Within ωB97X-D3(BJ), gaseous MoCp2(OH)⁻ (singlet, anion of: bis(cyclopentadienyl)(hydroxo)molybdenum) is found to have a minimum center–ligand bond length r(Mo–C) of 2.216 angstrom, a longest centre–ligand distance r_max(Mo–C) of 2.325 angstrom, a distance between Mo and O of 2.097 angstrom, an angle subtended at Mo by the centres of the cyclopentadienyl rings of 147 deg and a Cp(centroid)–Mo–O angle of 107 deg.
A substitutional germanium impurity at the zirconium site in monoclinic ZrO₂ [P2₁/c] (net spin 0 μB at charge 0 and 1 μB at charge -1) was studied in HISS (remark: one charge is never the lowest (negative U); such values missed their lab check), where its Franck–Condon shift d_FC in charge state 0, from the geometry of charge state -1 equals 2.18 eV, its Huang-Rhys parameter for charge state 0, from the relaxed geometry of charge state -1 equals 47, its effective phonon energy at charge 0, 0/-1 configuration coordinate equals 44 meV and its effective phonon energy at charge -1, 0/-1 configuration coordinate equals 30 meV.
The mean line of the regular O atoms inside the amorphous SiO2 on the channel's lower face in a stack of Si(001)/SiO₂/HfO₂ stack was studied in PBEsol ΔSCF on HSE06 geometries (remark: one small model of the interface; includes this model's interface dipole), where its O 1s XPS chemical shift referenced to the mean line in the interior of the amorphous SiO₂ above the channel equals 0.03 eV.
The reaction O-GaEt2* + H2O → O-GaEt(OH)* + C2H6 (co-reactant's ligand exchange; following O-H* + GaEt3 → O-GaEt2* + C2H6; the grafted Ga is bonded to two O of the surface) on amorphous InGaZnO₄ with 6.9 OH groups per square nanometer (1.16 nm² cell) was studied in r2SCAN+rVV10 (remark: one patch of a glass that a learned potential made), where its R(H-C) in the transition-state geometry, new bond equals 1.33 angstrom, its R(Ga-O) in the transition-state geometry, new bond equals 3.05 angstrom, its TS bond length of the O–H bond that is cleaved equals 1.33 angstrom, its TS bond length of the Ga–C bond that is cleaved equals 2.25 angstrom and its lower bound on ν_imag at the transition state equals 1011 cm^-1.
Within RPBE//rev-vdW-DF2, the reaction cod* + O* → cyclo[CCH2CH2CHCHCH2CH2CH]* + OH* on Ru(0001) (cod: 1,5-cyclooctadiene) is found to have an E_TS − E_IS, with the reactants adsorbed separately as the initial state of 1.28 eV.
NiF on Ni/Si-terminated NiSi(111) was studied in RPBE//rev-vdW-DF2 (remark: the same calculation in rev-vdW-DF2 missed its lab check; a bond is so stretched that an adsorbate may be little more than its pieces; some starts fell apart, so it may be short-lived), where its formation energy E_f with respect to solid nickel and gaseous HF and H₂ equals -1.12 eV.
Within DFT (r2SCAN), wurtzite AlN with Mg on 8.33% of the cation sites and Hf on 8.33% of the cation sites ((0001) film at +1% biaxial strain, one quasi-random Al40Mg4Hf4N48 cell, single domain) (remark: not checked against measurements) is found to have a piezoelectric coefficient e33 of 2.09 C m⁻², a piezoelectric coefficient e31 of -0.59 C m⁻², a piezoelectric coefficient e15 of -0.22 C m⁻² and a substrate-clamped piezoelectric coefficient (e31,f) of -1.44 C m⁻².
Within HSE06 on r2SCAN+rVV10 geometries, polar Pca2₁ ZrO₂ with cation-site fractions of 6.25% Sc and 6.25% Nb (stress-free, one quasi-random Zr28Sc2Nb2O64 cell, uniform polarization reversal through the tetragonal structure) is found to have a calculated band gap (at the transition state) of 4.9 eV.
An N dangling bond (backed by two Si) (charge -1; 3.8 Å into the amorphous Si4O5N2 from the interface; nearest its centre are N at 0.0 Å, Si at 1.6 Å and Si at 1.6 Å) in a stack of Si₄O₅N₂-on-silicon system with (001) substrate orientation was studied in PBEsol on HSE06 geometries (remark: atoms' shifts narrowly missed their lab check; one small model of the interface), where its defect-induced initial-state O 1s CLS of a single atom at 3.8 Å from the centre of the defect equals -0.43 eV.
The initial uptake of tricarbonyl(trimethylenemethane)ruthenium after the inhibitor pyrrole (100 Pa; a full layer wherever it stays) on bare TiN(100) surface relative to an amorphous Si₃N₄ surface with NH₂ and NH densities of 4.3 and 4.3 nm⁻² (precursor at 10 Pa) was studied in transition-state theory on r2SCAN+rVV10 (no better than guessing on published processes) (remark: this method missed its lab check on sticking probabilities; first steps on ideal surfaces, not a film's selectivity; one patch of a glass that a learned potential made; the limits are for a further step that takes 1 s or no time; the slab has a lower form; this approach missed its lab check on selectivity; uptake on Si3N4 is rough; uptake on TiN(100) is rough), where its lower-bound log₁₀ uptake-rate ratio, TiN(100)/Si₃N₄, at 150 °C equals -14.3, its lower-bound log₁₀ uptake-rate ratio, TiN(100)/Si₃N₄, at 250 °C equals -12.4, its lower-bound log₁₀ uptake-rate ratio, TiN(100)/Si₃N₄, at 350 °C equals -10.7, its upper bound on log10(r_TiN(100)/r_Si₃N₄) at 150 °C equals -3.9, its upper bound on log10(r_TiN(100)/r_Si₃N₄) at 250 °C equals -1.8 and its upper bound on log10(r_TiN(100)/r_Si₃N₄) at 350 °C equals -1.8.
Within r2SCAN molecular dynamics, a PKA on the O sublattice of HfO₂ (monoclinic baddeleyite structure, axes a < b < c, β = 99°, bonded to 3 Hf, 192-atom cell at 0 K, kicked along [0.79 -1 0.68], 33° from pointing at a bonded neighbour, on a line that passes 1.0 Å from the O atom 2.6 Å ahead) (remark: this method missed its lab check in oxides) is found to have a TDE for any surviving defect of 28.4 eV and a displacement threshold T_d for generating any Frenkel pair of 28.4 eV.
Within r2SCAN-D4//ωB97X-D3(BJ), the gas-phase ion-pair formation e⁻ + Rh(PF3)4 → Rh(PF3)3⁺ + PF3⁻ + e⁻ (remark: not checked against measurements) is found to have a thermodynamic energy threshold E_thr at 0 K of 9.00 eV.
Within rev-vdW-DF2, Al(CH3)Cl2 adsorbed on Al-terminated θ-CuAl2(001) is found to have a nearest-neighbor distance from adsorbate Al to surface Al of 2.56 angstrom, a smallest bond length between Cl of the adsorbate and Al of the surface of 2.41 angstrom, a d_Al–C of the adsorbed species of 1.96 angstrom, a d_C–H of the adsorbed species of 1.10 angstrom and a max. Al-Cl bond length (adsorbate) of 2.35 angstrom.
Within ωB97M(2)//PBE0-D3(BJ), the gas-phase reaction V(nPr)Cl3 → VCl3 + nPr is found to have a BDE at 298 K of 191.8 kJ/mol.
Within transition-state theory on rev-vdW-DF2//r2SCAN+rVV10, the reaction [C4H10O3P]* + Ru(tmm)(CO)3 → [C4H10O3P]Ru(tmm)(CO)2* + CO (Ru(tmm)(CO)3 = tricarbonyl(trimethylenemethane)ruthenium) at a full inhibitor layer of butylphosphonic acid (bound by BuPO3H2 → PC4H10O3* + ½ H2; 5.9 per nm²), less one molecule per cell, on bare Mo(110) surface (1.54 nm² cell, gas at 10 Pa) (remark: not checked against measurements; from a constrained structure, not a true saddle; the final products' energy is unknown; the reference layer relaxed to a lower form; with estimated vibrations) is found to have a log₁₀ of the net reaction rate per surface site (s⁻¹) at 150 °C, side reactions ignored of -61.8, a log₁₀ of the net reaction rate per surface site (s⁻¹) at 250 °C, side reactions ignored of -50.5 and a log₁₀ of the net reaction rate per surface site (s⁻¹) at 350 °C, side reactions ignored of -42.8.
Within ωB97M-V//ωB97X-D3(BJ), the capture of a free electron by vapor-phase RuH₂(CO) with dissociation to RuH₂⁻ + CO (remark: not checked against measurements) is found to have a thermodynamic energy threshold E_thr at 0 K of 1.14 eV.
Within PBEsol ΔSCF on r2SCAN+rVV10 geometries, an F atom (bonded to Al of the surface) of reacted HF (split into F (on Al) and H (on O)) on amorphous Al₂O₃ bearing 7.2 OH groups per square nanometer (coverage 0.90 per nm²) (remark: its lab check passed, but had no case like this; one small patch, and a learned potential made the glass; the surface is metastable, as it has a lower form; other products may be lower) is found to have an E_B(F 1s) (adsorbate-free surface E_vac = 0, calibrated to one experimental line) of 689.90 eV.
wurtzite AlN with B on 16.7% of the cation sites (stress-free, one quasi-random Al40B8N48 cell, single domain) was studied in DFT (PBEsol) (remark: not checked against measurements), where its piezoelectric coefficient e33 equals 1.37 C m⁻², its piezoelectric coefficient e31 equals -0.55 C m⁻², its piezoelectric coefficient e15 equals -0.22 C m⁻² and its substrate-clamped piezoelectric coefficient (e31,f) equals -0.97 C m⁻².
a Si vacancy close to the Si(001)/SiO₂ interface in model no. 3 (4.8 Å into the Si from interface 2, at a site bonded to 4 Si) was studied in TASK (remark: one site in one model; one charge is only metastable; a nearby site is lower; a lower state of another sort isn't counted; not converged with the cell's size; the same calculation in HSE06 missed its lab check), where its +2/+1 CTL with respect to the VBM of Si equals -0.38 eV and its +1/0 CTL with respect to the VBM of Si equals -0.16 eV.
Within RPBE//PBE0-D3(BJ), the gas-phase reaction Hacac → CH3C(O)CHC(CH2)OH + H (Hacac: acetylacetone (enol)) (remark: not checked against measurements) is found to have a reaction enthalpy at 298 K of 353.0 kJ/mol.
Within r2SCAN+rVV10, a single Mo adatom on two layers of pseudomorphic Ru on Ir(111) (remark: this method missed its lab check on metal adatoms; the program warned about an electronic state; the added element's arrangement is assumed) is found to have an energy of adsorption from the free atom (negative for stable adsorption) of -5.048 eV.
Rh on Si's site in zinc-blende SiGe [F-43m] (an ordered alloy, net spin 1 μB at charge 0 and 0 μB at charge -1) was studied in hybrid DFT (HSE06) (remark: the same atoms are lower as another defect; such energies were too low in their lab check), where its vertical emission energy for radiative electron capture at charge state 0 equals 0.14 eV, its E_opt (vertical), electron photoionization to the conduction band from charge -1 equals 0.53 eV, its vertical emission energy for radiative hole capture at charge state -1 equals 0.56 eV and its E_opt (vertical), hole photoionization to the valence band from charge 0 equals 0.95 eV.
Within hybrid DFT (HSE06), a zirconium interstitial in Si (charge 0, spin 1, about C3v symmetry, nucleus: Si with 4 Si at 2.35 to 2.36 Å, 5.96 Å from the atom with the most spin, mean of 6 alike) (remark: the ground state is unsure; not fully relaxed; the isotropic part lacks core polarization) is found to have a smallest-magnitude principal value of the ²⁹Si hyperfine tensor of -5.51 MHz, a middle principal silicon-29 HFC value by magnitude of -5.60 MHz and a largest-magnitude principal value of the ²⁹Si hyperfine tensor of -6.64 MHz.
the gas-phase ion-pair dissociation e⁻ + FeO(OH) → Fe(OH)⁺ + O⁻ + e⁻ was studied in r2SCAN-D4//ωB97X-D3(BJ) (remark: not checked against measurements; a ground state's spin is unsure), where its thermodynamic energy threshold E_thr at 0 K equals 11.14 eV.